We ran HSE06 (relaxed in HSE06) on O interstitial in amorphous In-Ga-O (In:Ga = 2:1) (at a site where it rests at charge 0 as a peroxide ion, with O bonded to In at 2.12 Å, In at 2.19 Å, and O bonded to In at 2.22 Å, In at 2.25 Å, In at 2.35 Å, Fermi level at the conduction band minimum, against ½O2) (remark: a learned potential made the glass; not checked against measurements, and a related check on crystals missed; one site in one model) and found that its formation energy (charge 0) is 0.86 eV, its formation energy (charge -1) is 0.77 eV and its formation energy (charge -2) is -0.71 eV.
We ran r²SCAN on LaPdGa6 [#123] (r2SCAN-relaxed structure) and found that its ballistic conductance per area (across the (001) plane) is 0.281 ×10¹⁵ S/m², its ballistic conductance per area (across the (100) plane) is 0.488 ×10¹⁵ S/m², its ballistic conductance per area (across the (110) plane) is 0.468 ×10¹⁵ S/m², its ballistic conductance per area (across the (101) plane) is 0.459 ×10¹⁵ S/m² and its ballistic conductance per area (across the (111) plane) is 0.453 ×10¹⁵ S/m².
We ran B2GP-PLYP-D3(BJ)//ωB97X-D3(BJ) on the electron-induced cleavage of a free TaCl5(OH2) molecule into neutral TaCl5, the H2O⁺ fragment ion and 2 outgoing electrons (remark: not checked against measurements) and found that its thermochemical threshold energy at 0 K is 13.21 eV.
When Al in place of one Ti atom 0.2 Å below the TiN(100) surface is calculated with RPBE on rescaled rev-vdW-DF2 geometries (remark: the same calculation in rev-vdW-DF2 missed its lab check on pure metals), the substitution energy (Al taken from solid Al, Ti returned to solid Ti) is 1.67 eV and the segregation energy (from the like site 4.2 Å deep, negative if this site is favored) is 0.09 eV.
We ran CCSD(T)//ωB97X-D3(BJ) on the gas-phase dissociative ionization e⁻ + YCl3(C2H4) → YCl3 + C2H4⁺ + 2 e⁻ (remark: not checked against measurements) and found that its thermochemical threshold energy at 0 K is 11.28 eV.
When the splitting of NbCl(g) into atomic niobium and atomic chlorine is calculated with r2SCAN-D4//ωB97X-D3(BJ) (remark: not checked against measurements), the bond dissociation energy at 0 K is 4.51 eV.
We ran LAK on filled skutterudite LaRu4Sb12 (r2SCAN-relaxed structure) and found that its ballistic conductance per area (across the (001) plane) is 0.194 ×10¹⁵ S/m², its ballistic conductance per area (across the (110) plane) is 0.196 ×10¹⁵ S/m² and its ballistic conductance per area (across the (111) plane) is 0.200 ×10¹⁵ S/m².
We ran r²SCAN on a Zn atom (bonded to 4 O; 3.00 Å from the defect) at an O vacancy holding two H (charge 0; as two H on metals; the missing O was bonded to 2 In and 1 Ga; nearest metals Ga at 1.8 Å, In at 2.3 Å, Zn at 2.8 Å, In at 2.9 Å and Zn at 3.5 Å) in amorphous InGaZnO4 generated with a cooling rate of 270 K/ps (remark: such values missed their lab check; a learned potential made the glass; includes a lasting rearrangement of the glass) and found that its quadrupole coupling C_Q of ⁶⁷Zn is -19.2 MHz and its field-gradient asymmetry η is 0.64.
We ran ωB97M-V//ωB97X-D3(BJ) on the gas-phase dissociative electron attachment e⁻ + WCl2(NH2) → WCl(NH2) + Cl⁻ (remark: not checked against measurements; a ground state's spin is unsure) and found that its thermochemical threshold energy at 0 K is 1.06 eV.
When [TeOF2(OH)3]− in water (octahedral structure, 2S + 1 = 1) is calculated with B3LYP-D4/C-PCM with no outer waters, the O-H bond length of the most positive H is 0.975 Å, the zero-point energy is 122.5 kJ/mol and the coordination number of Te is 6.
We ran r²SCAN on an O vacancy holding one H (charge +1) in amorphous In-Ga-Zn-O (In:Ga:Zn = 2:1:1) (remark: not checked against measurements; a learned potential made the glass; without the cell's charged background, about 0.2 eV higher per unit of positive charge; with the core hole its sign may differ; some sites include a lasting rearrangement of the glass) and found that its initial-state O 1s binding-energy shift (averaged over the O within 4 Å of the defect, relative to the same atoms without it, mean over 20 sites) is 0.11 eV, its initial-state O 1s binding-energy shift (averaged over the O within 4 Å of the defect, relative to the same atoms without it, lowest of 20 sites) is -0.04 eV and its initial-state O 1s binding-energy shift (averaged over the O within 4 Å of the defect, relative to the same atoms without it, highest of 20 sites) is 0.21 eV.
We ran rev-vdW-DF2 on the band of the symmetric C-H stretch of CH3 bonded to N (2 modes per cell) at the reacting site after the step O-Hf(C5H5)(NMe2)2* → O-HfH(C5H5)(NMe2)* + MeN=CH2 (earlier: HfCp(NMe2)3 binds at O-H and loses NMe2 as HNMe2) on hydroxylated α-cristobalite SiO2(101) (single silanols, 4.9 OH/nm²) (cell area 1.6 nm²) (remark: the product may have lower forms) and found that its mean length of the stretching bonds is 1.108 Å.
When the reaction Cl* + H* → HCl(g) (recombinative desorption) with one atom from each of two neighbouring top atoms that aren't dimerised (GeH-Cl and GeH-H) on H-terminated Si(001)-(2×1) with one monolayer of Ge on top, bare only at the reaction site (2.36 nm² surface cell) is calculated with ωB97M-V//r2SCAN+rVV10 (remark: not checked against measurements), the reaction energy (to the separated products) is 0.50 eV.
We ran HISS on Si on Zr's site in monoclinic ZrO2 [P21/c] (net spin 1 μB at charge +1 and 0 μB at charge 0, in a metastable form at charge 0) (remark: it has rearranged away from the named sites; the host also self-traps holes; from an extrapolated curve; such barriers missed their lab check, and real ones can be far lower) and found that its classical capture barrier from the configuration-coordinate curves (hole capture at charge 0) is 0.00 eV.
We ran r2SCAN+rVV10 on a Si dangling bond (backed by two Si and one Ge, a model of the Pb1 centre) near the interface of SiO2 on Si0.75Ge0.25(001) coherently strained to Si (1.0 Å into the Si0.75Ge0.25 from interface 1, total charge 0, reaction: Si• + HF → Si-F + H) (remark: one path at one site in one model; an end point may not be fully relaxed; the path dips below its start; not checked against measurements) and found that its reaction energy (final less initial state) is 0.64 eV.
When the CH4(a) → CH3(a) + H(a) step on the C49-TiSi2(021) slab terminated by Si (bulk cell with a < c < b) is calculated with optB88-vdW//rev-vdW-DF2 (remark: not checked against measurements), the reaction energy (each species adsorbed separately) is -0.46 eV.
When an O atom (bonded to 3 In and 1 Zn at 2.08 to 2.47 Å) in amorphous In-Ga-Zn oxide (In:Ga:Zn = 2:2:1) (defect-free, quenched sample 6) is calculated with LAK on r2SCAN geometries (remark: such values missed their lab check; a learned potential made the glass), the quadrupole coupling C_Q of ¹⁷O is 3.98 MHz.
When the reaction Mo(N(CH3)2)4* → Mo(CH3NCH2)(N(CH3)2)3* + H* on Mo(110) precovered with 1.7 N(CH3)2 per nm² (surface cell area 1.75 nm²) is calculated with rev-vdW-DF2 (remark: this method missed its lab check on clean surfaces' barriers), the activation barrier from the adsorbed reactant is 0.40 eV, the energy of the transition state relative to the gas-phase reactant is -3.23 eV and the energy of the transition state less that on the clean surface, both relative to the gas is 0.39 eV.
We ran GGA-PBEsol on a single Ag adatom on Ag(111) at −3% biaxial strain (remark: the same calculation in r2SCAN+rVV10 missed its lab check on metal adatoms) and found that its adsorption energy from the free atom (negative if bound) is -2.198 eV.
When the reaction F(g) → F(surface) on F/InP(110) with 16.3 F atoms nm⁻² adsorbed on the originally clean surface (1.47 nm² surface cell) is calculated with HSE06//r2SCAN+rVV10 (remark: r2SCAN+rVV10 missed its lab check on metals; a rebuilt layer, which a real surface needn't reach), the mean reaction energy (from zero up to this coverage) is -4.10 eV.
When monoclinic (P21/c) ZrO2 with Gd on 12.5% of the cation sites and F on 6.25% of the anion sites (stress-free, one quasi-random Zr28Gd4O60F4 cell) is calculated with DFT-LDA (remark: not checked against measurements), the shortest edge of the pseudocubic cell is 5.155 Å, the middle edge of the pseudocubic cell is 5.205 Å and the longest edge of the pseudocubic cell is 5.294 Å.
When BH3 adsorption on Si(100)-2×1 with a single Cl on each atom of every dimer (coverage 0.85 per nm², reacted: its B on 2 Si, inserted into a surface bond, and in the surface 1 Si-Si bond opened) is calculated with RPBE-D3//r2SCAN+rVV10 (remark: not checked against measurements; counts from the monomer, though the vapour can be largely dimers; other products may be lower), the reactive adsorption energy from the gas (negative if exothermic) is -0.23 eV.
When the gas-phase dissociation Si(CF3)2⁺ (rearranged) → Si(CF3) + CF3⁺ is calculated with ωB97M-V//ωB97X-D3(BJ) (remark: not checked against measurements), the dissociation energy at 0 K is 4.11 eV.
When rutile TiO2 with 1 Al for Ti and 1 Ta for Ti in 8 formula units (lowest arrangement found, (110) film at 0% biaxial strain, space group Cm, the ideal rutile cell's axes a ≤ b) is calculated with r2SCAN+rVV10 (remark: not checked against measurements; for one orientation of the dopants; undoped rutile TiO2 comes out much too soft; includes local shifts around the defects), the mean polar displacement of Ti along a is 0.020 Å, the mean polar displacement of Ti along b is 0.020 Å and the mean polar displacement of Ti along c is 0.033 Å.